optB88-vdW run on orthorhombic SnSi3 in Fmm2, no. 42, (001) biaxial strain, ε = -0.5% finished: elastic strain energy = 0.488 meV atom⁻¹, half-trace of the in-plane stress tensor (compression negative) = -0.613 GPa
vdW-DF-cx run on zinc-blende InP in F-43m, no. 216, (110) biaxial strain, ε = -1% finished: elastic strain energy = 2.073 meV atom⁻¹, half-trace of the in-plane stress tensor (compression negative) = -1.258 GPa